Ta4NbC5 (space group R-3m), neutral C vacancy (site 3 of 3), 40-atom cell, from the pure elements by r2SCAN meta-GGA (remark: doubtful: it includes the strain energy of another functional's geometry) => formation energy 0.65 eV
Bi$_2$Sb$_4$Te$_9$ (space group P1), neutral Te monovacancy (site 6 of 9), 30-atom cell, from the pure elements by PET-MAD-S 1.6+D3(BJ) (machine-learned potential) => formation energy 1.80 eV
Mg$_3$CaH$_8$ (space group Immm), neutral Mg monovacancy (site 2 of 2), 24-atom cell, from the pure elements by DFT (PBE) (remark: doubtful: it includes the strain energy of another functional's geometry) => formation energy 2.90 eV
InGa3Se2S2 (space group P3m1), neutral Li interstitial, 32-atom cell, from the pure elements by PBE+D3(BJ) (remark: doubtful) => formation energy -0.70 eV
IrTiSi$_2$ (space group P2$_1$/m), neutral Ir-on-Si antisite (6-fold site), 32-atom cell, from the pure elements by DFT (PBEsol) => formation energy 0.66 eV
ordered AlAs$_{0.5}$Sb$_{0.5}$ (space group P1), neutral Al monovacancy (site 1 of 6), 24-atom cell, from the pure elements by SCAN (remark: doubtful: it includes the strain energy of another functional's geometry) => formation energy 3.29 eV
Nb$_6$CN$_2$ (space group P-3m1), neutral N monovacancy, 36-atom cell, from the pure elements by r2SCAN meta-GGA (remark: doubtful: it includes the strain energy of another functional's geometry) => formation energy 3.02 eV
NbZrN$_2$ (space group P3m1), neutral Zr-on-Nb antisite, 36-atom cell, from the pure elements by PET-OMat-S (machine-learned potential) => formation energy -1.38 eV
Be$_3$HgCdSe$_5$ (space group Imm2), neutral Se-on-Hg antisite, 50-atom cell, from the pure elements by r2SCAN meta-GGA (remark: doubtful: it includes the strain energy of another functional's geometry) => formation energy 1.53 eV
Cd$_3$SSe$_2$ (space group P-3m1), neutral S monovacancy, 24-atom cell, from the pure elements by PET-MAD-S 1.6 (machine-learned potential) => formation energy 2.65 eV
TaMoSe4, neutral Se vacancy (next to 2 Mo and 1 Ta) in a sheet, 36-atom cell, from the pure elements by DFT (PBE) => formation energy 2.49 eV
C15 V$_2$Zr, neutral Zr-on-vanadium antisite, 24-atom cell, V-rich by PET-OMAD-S (machine-learned potential) => formation energy 0.34 eV
ordered Si$_{0.5}$Ge$_{0.5}$ (space group P2$_1$), neutral Ge monovacancy (site 5 of 8), 32-atom cell, Ge-rich by PET-OMat-S (machine-learned potential) => formation energy 2.75 eV
WTa$_3$C$_2$ (space group P3m1), neutral C monovacancy (next to 6 Ta), 24-atom cell, from the pure elements by DFT (PBEsol) => formation energy 3.12 eV
CuBaP (space group P6$_3$/mmc), neutral Ba monovacancy, 24-atom cell, from the pure elements by DFT-LDA => formation energy 3.52 eV
LiAlO2 (space group P41212), neutral Li vacancy, 32-atom cell, from the pure elements by r2SCAN meta-GGA => formation energy 5.71 eV
TiN (titanium nitride) (space group P6$_3$/mmc), neutral Ti monovacancy, 36-atom cell, N-rich by PET-OMat-S (machine-learned potential) => formation energy 0.94 eV
magnesium scandium sulfide thiospinel, neutral S monovacancy, 28-atom cell, from the pure elements by PET-MAD-S 1.6+D3(BJ) (machine-learned potential) => formation energy 4.95 eV
KBi2 (space group Fd-3m), neutral K-on-Bi antisite, 24-atom cell, Bi-rich by SCAN (remark: doubtful: it includes the strain energy of another functional's geometry) => formation energy 1.30 eV
alpha-quartz SiO2 (space group P3121), neutral Li interstitial, 27-atom cell, Si-rich by PBE+D3 (remark: doubtful: it includes the strain energy of another functional's geometry) => formation energy 1.01 eV
SnGeO4 (space group P21/c), neutral Ge-on-Sn antisite, 24-atom cell, from the pure elements by DFT (PBE) => formation energy 0.89 eV
Rh2O3(II)-type indium(III) oxide, neutral Li interstitial, 40-atom cell, O-rich by r2SCAN meta-GGA => formation energy 0.36 eV
Ta$_3$HfC$_4$ (space group R-3m), neutral Hf-on-Ta antisite, under +3% of biaxial strain in the (111) plane, 32-atom cell, from the pure elements by DFT (PBE) => formation energy -0.95 eV
hcp Y (space group P63/mmc), neutral C interstitial, 36-atom cell, from the pure elements by SCAN (remark: doubtful: it includes the strain energy of another functional's geometry) => formation energy -0.76 eV
ordered W$_{0.5}$Mo$_{0.5}$Si$_2$ (space group Pmmn), neutral Mo monovacancy, 24-atom cell, from the pure elements by DFT (PBE) => formation energy 3.73 eV
ordered Ga$_{0.5}$Al$_{0.5}$P$_{0.5}$Sb$_{0.5}$ (space group R3m), neutral Ga monovacancy, under -2.25% of biaxial strain in the (0001) plane (on the ordered crystal's own axes), 28-atom cell, from the pure elements by AM05 (remark: doubtful: it includes the strain energy of another functional's geometry) => formation energy 2.11 eV
BaAuInAs2 (space group P3m1), neutral Ba vacancy, 30-atom cell, from the pure elements by DFT (PBEsol) => formation energy 3.02 eV
AlPS$_2$Se$_2$ (space group P-4), neutral native P interstitial, 24-atom cell, from the pure elements by r²SCAN+rVV10 (remark: doubtful: it includes the strain energy of another functional's geometry) => formation energy 1.58 eV
ordered W$_{0.75}$Mo$_{0.25}$S$_{0.25}$Se$_{1.75}$ (space group P3m1), neutral W monovacancy (site 1 of 3), 36-atom cell, from the pure elements by r²SCAN+D3(BJ) => formation energy 5.12 eV
YNbSi4 (space group Amm2), neutral Y vacancy, 30-atom cell, from the pure elements by DFT (PBE) (remark: doubtful: it includes the strain energy of another functional's geometry) => formation energy 3.54 eV
Pt (platinum) (space group Fm-3m), neutral native Pt interstitial, 27-atom cell, from the pure elements by MACE-MPA-0 (machine-learned potential) => formation energy 7.87 eV
LiMg3Ag4 (space group Im-3m), neutral Ag-on-Mg antisite, 32-atom cell, from the pure elements by DFT (PBE) (remark: doubtful) => formation energy 0.40 eV